DFT results

According to HSE12, the (110) surface of Ru2PtNiAl4 (P4/mmm) (4.3 Å film) has a work function of 5.0 eV.
According to r2SCAN, the (110) surface of MgNbOsGa (F-43m) (11.0 Å film) has a work function of 4.2 eV.
At the r2SCAN-L level, an isolated sheet of Ta2PtS2Se4 (C2/m) (number of layers: 1) (remark: doubtful) shows a work function of 5.1 eV.
According to HSE12s, Pd6Y2B (0001) (R-3m) (13.9 Å thick) has a work function of 4.3 eV.